First-principles data

## GaInTeO6 (space group P312, #149), gap: HSE06, wavelength: 1064, thickness: 500
an independent-particle absorption spectrum (r2SCAN, shifted to HSE06's gap) results
calculated offset of the absorption edge above Eg: 0.18 eV
variation of the optical absorption onset with polarisation: 0.31 eV
abs. coeff. (1064 nm): 0.00 per μm
maximum theoretical power conversion efficiency (PCE) of a solar absorber layer 500 nm thick: 4.1 %
RI at 1064 nm: 1.99
birefringence (λ = 1064 nm): 0.049

## radium beryllium chloride RaBeCl4 (space group I4_1/a, #88), gap: HSE06, wavelength: 589, thickness: 500
an independent-particle absorption spectrum (r2SCAN+rVV10, shifted to HSE06's gap) results
calculated offset of the absorption edge above Eg: 0.14 eV
variation of the optical absorption onset with polarisation: 0.29 eV
abs. coeff. (589 nm): 0.00 per μm
maximum theoretical power conversion efficiency (PCE) of a solar absorber layer 500 nm thick: 0.0 %
RI at 589 nm: 1.75
birefringence (λ = 589 nm): 0.007

## LuAcS3 (space group Pnma), gap: HSE06, wavelength: 589, thickness: 500
an independent-particle absorption spectrum (PBEsol, shifted to HSE06's gap) results
calculated offset of the absorption edge above Eg: 1.43 eV
RI at 589 nm: 2.87
birefringence (λ = 589 nm): 0.043

## Sr3AsP (space group R-3, #148), gap: own, wavelength: 589, thickness: 500
DFT-r2SCAN results
calculated offset of the absorption edge above Eg: 0.19 eV
calculated Kane energy at the minimum direct band gap: 2.25 eV
variation of the optical absorption onset with polarisation: 0.20 eV
abs. coeff. (589 nm): 32.89 per μm
maximum theoretical power conversion efficiency (PCE) of a solar absorber layer 500 nm thick: 25.7 %

## TlSbSe2 (space group R3m, #160), gap: HSE06, wavelength: 589, thickness: 500
an independent-particle absorption spectrum (r2SCAN, shifted to HSE06's gap) results
calculated offset of the absorption edge above Eg: 0.18 eV
variation of the optical absorption onset with polarisation: 0.32 eV
abs. coeff. (589 nm): 48.16 per μm
maximum theoretical power conversion efficiency (PCE) of a solar absorber layer 500 nm thick: 12.6 %

## silver niobium molybdenum oxide AgNbMoO6 (space group P2_1, #4), gap: G0W0, wavelength: 589, thickness: 500
an independent-particle absorption spectrum (r2SCAN, shifted to G0W0's gap) results
calculated offset of the absorption edge above Eg: 0.11 eV
RI at 589 nm: 2.48
birefringence (λ = 589 nm): 0.166

## CsAsF6 (space group R-3, #148), gap: HSE06, wavelength: 150, thickness: 500
an independent-particle absorption spectrum (r2SCAN, shifted to HSE06's gap) results
calculated offset of the absorption edge above Eg: 0.51 eV
variation of the optical absorption onset with polarisation: 0.28 eV
abs. coeff. (150 nm): 0.00 per μm
maximum theoretical power conversion efficiency (PCE) of a solar absorber layer 500 nm thick: 0.0 %
RI at 150 nm: 1.60
birefringence (λ = 150 nm): 0.002

## LaAgSe2 (space group P21/c), gap: HSE06, wavelength: 589, thickness: 500
an independent-particle absorption spectrum (r2SCAN, shifted to HSE06's gap) results
calculated offset of the absorption edge above Eg: 0.08 eV
variation of the optical absorption onset with polarisation: 0.67 eV
abs. coeff. (589 nm): 2.50 per μm
maximum theoretical power conversion efficiency (PCE) of a solar absorber layer 500 nm thick: 23.5 %
RI at 589 nm: 3.24
birefringence (λ = 589 nm): 0.163

## SiSe2 (space group I-42d), gap: HSE06, wavelength: 589, thickness: 500
an independent-particle absorption spectrum (r2SCAN+rVV10, shifted to HSE06's gap) results
calculated offset of the absorption edge above Eg: 0.36 eV
variation of the optical absorption onset with polarisation: 0.23 eV
abs. coeff. (589 nm): 0.00 per μm
maximum theoretical power conversion efficiency (PCE) of a solar absorber layer 500 nm thick: 0.9 %
RI at 589 nm: 2.64
birefringence (λ = 589 nm): 0.086

## NbTeCl (space group R3m, #160), gap: HSE06, wavelength: 589, thickness: 500
an independent-particle absorption spectrum (r2SCAN+rVV10, shifted to HSE06's gap) results
calculated offset of the absorption edge above Eg: 0.57 eV
RI at 589 nm: 4.82
birefringence (λ = 589 nm): 2.429

## K3Si3B2O10Cl (space group P1, #1), gap: HSE06, wavelength: 589, thickness: 500
an independent-particle absorption spectrum (r2SCAN, shifted to HSE06's gap) results
calculated offset of the absorption edge above Eg: 0.10 eV
RI at 589 nm: 1.59
birefringence (λ = 589 nm): 0.014

## rubidium lithium lead telluride RbLiPb2Te3 (space group R3m, #160), gap: own, wavelength: 589, thickness: 500
r2SCAN+rVV10 results
calculated offset of the absorption edge above Eg: 0.06 eV
calculated Kane energy at the minimum direct band gap: 2.00 eV
variation of the optical absorption onset with polarisation: 0.00 eV
abs. coeff. (589 nm): 7.61 per μm
maximum theoretical power conversion efficiency (PCE) of a solar absorber layer 500 nm thick: 26.1 %
RI at 589 nm: 4.65

## barium nickel oxide Ba2NiO3 (space group Immm, #71), gap: HSE06, wavelength: 589, thickness: 500
an independent-particle absorption spectrum (r2SCAN, shifted to HSE06's gap) results
calculated offset of the absorption edge above Eg: 0.83 eV
RI at 589 nm: 2.17
birefringence (λ = 589 nm): 0.111

## lithium aluminum fluoride LiAlF4 (space group Cccm, #66), gap: HSE06, wavelength: 589, thickness: 500
an independent-particle absorption spectrum (r2SCAN, shifted to HSE06's gap) results
calculated offset of the absorption edge above Eg: 0.64 eV
variation of the optical absorption onset with polarisation: 0.16 eV
abs. coeff. (589 nm): 0.00 per μm
maximum theoretical power conversion efficiency (PCE) of a solar absorber layer 500 nm thick: 0.0 %
RI at 589 nm: 1.32
birefringence (λ = 589 nm): 0.005

## B2S3 (space group P1, #1), gap: G0W0, wavelength: 589, thickness: 500
an independent-particle absorption spectrum (r2SCAN, shifted to G0W0's gap) results
calculated offset of the absorption edge above Eg: 0.03 eV
RI at 589 nm: 2.11
birefringence (λ = 589 nm): 0.606

## Sb2O2BrCl (space group P-1, #2)
an independent-particle absorption spectrum (r2SCAN, shifted to HSE06's gap) results
calculated offset of the absorption edge above Eg: 0.01 eV

## potassium scandium telluride KScTe2 (space group R-3m, #166), gap: own, wavelength: 589, thickness: 500
r2SCAN+rVV10 results
calculated offset of the absorption edge above Eg: 0.53 eV
calculated Kane energy at the minimum direct band gap: 1.94 eV
variation of the optical absorption onset with polarisation: 0.50 eV
abs. coeff. (589 nm): 15.78 per μm
maximum theoretical power conversion efficiency (PCE) of a solar absorber layer 500 nm thick: 17.8 %
RI at 589 nm: 3.44

## CsYCdSe3 (space group Cmcm), gap: own, wavelength: 589, thickness: 500
r2SCAN+rVV10 results
calculated offset of the absorption edge above Eg: 0.11 eV
calculated Kane energy at the minimum direct band gap: 1.40 eV
variation of the optical absorption onset with polarisation: 0.07 eV
abs. coeff. (589 nm): 0.00 per μm
maximum theoretical power conversion efficiency (PCE) of a solar absorber layer 500 nm thick: 7.6 %
RI at 589 nm: 2.58

## potassium gold chloride KAuCl3 (space group I4/m, #87)
an independent-particle absorption spectrum (r2SCAN+rVV10, shifted to HSE06's gap) results
calculated offset of the absorption edge above Eg: 0.07 eV

## potassium barium tin antimonide KBa3SnSb (space group Pmc2_1, #26), gap: G0W0, wavelength: 1064, thickness: 500
an independent-particle absorption spectrum (r2SCAN+rVV10, shifted to G0W0's gap) results
calculated offset of the absorption edge above Eg: 0.19 eV
RI at 1064 nm: 3.75
birefringence (λ = 1064 nm): 0.329

## Cs2S2O7 (space group P1, #1), gap: HSE06, wavelength: 589, thickness: 500
an independent-particle absorption spectrum (PBEsol, shifted to HSE06's gap) results
calculated offset of the absorption edge above Eg: 1.15 eV
variation of the optical absorption onset with polarisation: 0.25 eV
abs. coeff. (589 nm): 0.00 per μm
maximum theoretical power conversion efficiency (PCE) of a solar absorber layer 500 nm thick: 0.0 %
RI at 589 nm: 1.56
birefringence (λ = 589 nm): 0.011

## rubidium mercury scandium selenide RbHgScSe3 (space group Cmcm, #63), gap: own, wavelength: 2000, thickness: 500
r2SCAN+rVV10 results
calculated offset of the absorption edge above Eg: 0.19 eV
calculated Kane energy at the minimum direct band gap: 0.65 eV
variation of the optical absorption onset with polarisation: 0.24 eV
abs. coeff. (2000 nm): 0.00 per μm
maximum theoretical power conversion efficiency (PCE) of a solar absorber layer 500 nm thick: 23.7 %
RI at 2000 nm: 2.73

## potassium silver iodide KAgI2 (space group Cmc2_1, #36), gap: HSE06, wavelength: 589, thickness: 500
an independent-particle absorption spectrum (r2SCAN+rVV10, shifted to HSE06's gap) results
calculated offset of the absorption edge above Eg: 0.14 eV
RI at 589 nm: 2.06
birefringence (λ = 589 nm): 0.028

## chalcopyrite CdSiAs2, gap: HSE06, wavelength: 589, thickness: 500
an independent-particle absorption spectrum (r2SCAN+rVV10, shifted to HSE06's gap) results
calculated offset of the absorption edge above Eg: 0.26 eV
variation of the optical absorption onset with polarisation: 0.29 eV
abs. coeff. (589 nm): 2.99 per μm
maximum theoretical power conversion efficiency (PCE) of a solar absorber layer 500 nm thick: 24.8 %

## barium tin tantalum oxide BaSn4Ta4O15 (space group Cm, #8), gap: G0W0, wavelength: 285, thickness: 500
an independent-particle absorption spectrum (r2SCAN, shifted to G0W0's gap) results
calculated offset of the absorption edge above Eg: 0.17 eV
RI at 285 nm: 2.77
birefringence (λ = 285 nm): 0.542

## LuAuO2 (space group R-3m), gap: HSE06, wavelength: 589, thickness: 500
an independent-particle absorption spectrum (r2SCAN+rVV10, shifted to HSE06's gap) results
calculated offset of the absorption edge above Eg: 0.00 eV
variation of the optical absorption onset with polarisation: 0.05 eV
abs. coeff. (589 nm): 0.00 per μm
maximum theoretical power conversion efficiency (PCE) of a solar absorber layer 500 nm thick: 1.4 %
RI at 589 nm: 2.46
birefringence (λ = 589 nm): 0.257